DFT results

With optB88-vdW, we obtain for a neutral vacant aluminum site in Ta<sub>2</sub>Ir<sub>2</sub>AlSb (Fdd2, orthorhombic) (24-atom host supercell, chemical potentials taken from the elemental phases) (remark: doubtful: it includes the strain energy of another functional's geometry) a formation energy of 4.84 eV.
With HSE06 hybrid DFT, we obtain for a neutral copper antisite on the phosphorus site (10-fold site) in ordered Cs<sub>1.5</sub>Rb<sub>0.5</sub>CuP (Pm, monoclinic) (32-atom host supercell, chemical potentials taken from the elemental phases) (remark: doubtful: it includes the strain energy of another functional's geometry) a formation energy of 3.62 eV.
Calculations on a neutral vacant cobalt site in tetragonal Sr<sub>2</sub>CoOsO<sub>6</sub> (40-atom host supercell, chemical potentials taken from the elemental phases) with BEEF-vdW (remark: doubtful: it includes the strain energy of another functional's geometry) yield a formation energy of 1.21 eV.
Calculations on a neutral titanium antisite on the molybdenum site in Ti<sub>5</sub>MoCu<sub>2</sub> (I4/mmm, tetragonal) (32-atom host supercell, chemical potentials taken from the elemental phases) with r2SCAN meta-GGA yield a formation energy of 0.52 eV.
With HSE06 hybrid DFT, we obtain for a neutral vacant barium site in BaAu<sub>2</sub>GeSn (P4/nmm, tetragonal) (30-atom host supercell, chemical potentials taken from the elemental phases) (remark: doubtful: it includes the strain energy of another functional's geometry) a formation energy of 3.86 eV.
Calculations on a neutral cadmium antisite on the tin site in ordered CdSn<sub>0.5</sub>Ge<sub>0.5</sub>As<sub>2</sub> (I-42m, tetragonal) (32-atom host supercell, chemical potentials taken from the elemental phases) with r2SCAN meta-GGA yield a formation energy of 0.71 eV.
With HSE06 hybrid DFT, we obtain for a neutral aluminum antisite on the gallium site in ScZnGaAl (Pmmm, orthorhombic) (32-atom host supercell, chemical potentials taken from the elemental phases) (remark: doubtful: it includes the strain energy of another functional's geometry) a formation energy of 0.15 eV.
With r2SCAN meta-GGA, we obtain for a neutral N interstitial in TaVN (P3m1) (27-atom cell, from the pure elements) a formation energy of -0.95 eV.